DFT results

At the r2SCAN-D4//ωB97X-D3(BJ) level, the exchange reaction InCl3(g) + Si2H6(g) → InHCl2(g) + SiH3SiH2Cl(g) (remark: not checked against measurements) shows a Δ_rH(298 K) of 2.7 kJ mol⁻¹.
At the r2SCAN-D4//PBE0-D3(BJ) level, the gas-phase reaction InCl2(OMe) → InHCl2 + HCHO (remark: not checked against measurements) shows a ΔH_rxn at 298 K of 100.8 kJ mol⁻¹.
At the CCSD(T)//ωB97X-D3(BJ) level, the exchange reaction TaCl5(g) + SiH(CH3)3(g) → TaHCl4(g) + SiCl(CH3)3(g) (remark: not checked against measurements) shows a Δ_rH(298 K) of 7.6 kJ mol⁻¹.
At the r2SCAN-D4//ωB97X-D3(BJ) level, gas-phase silyl group transfer between SiCl4 and SiH4 producing SiH3SiCl3 and HCl (remark: not checked against measurements) shows a Δ_rH(298 K) of 85.6 kJ mol⁻¹.
At the rev-vdW-DF2//PBE0-D3(BJ) level, the gas-phase reaction Si(CH3)3(OCH(CH2N(CH3)2)(CH3)) → CH3N(CH3)CH2CHCH2 + Si(CH3)3(OH) (remark: not checked against measurements) shows a Δ_rH(298 K) of 62.6 kJ mol⁻¹.
At the PBE0-D3(BJ)//ωB97X-D3(BJ) level, the bimolecular gas-phase addition step HCHO + RuO4 → RuO2(HCOO)(OH) (remark: not checked against measurements) shows a Δ_rH(298 K) of -276.3 kJ mol⁻¹.
At the r2SCAN-D4//PBE0-D3(BJ) level, the gas-phase reaction ZnH(OEt) → Zn + EtOH (remark: not checked against measurements) shows a ΔH_rxn at 298 K of 47.5 kJ mol⁻¹.
According to r2SCAN-D4//PBE0-D3(BJ), the gas-phase reaction GeH3(OSiMe3) → GeH2 + SiMe3(OH) (remark: not checked against measurements) has a ΔH_rxn at 298 K of 196.2 kJ mol⁻¹.